{"compound": "LaYLuAlO6", "space_group": "R3", "method": "DFT-LDA", "remark": "doubtful: it includes the strain energy of another functional's geometry", "energy of mixing ΔE_mix (reference states: Y2LuAlO6 and La2LuAlO6, both in space group R-3) [meV atom⁻¹]": 4.274}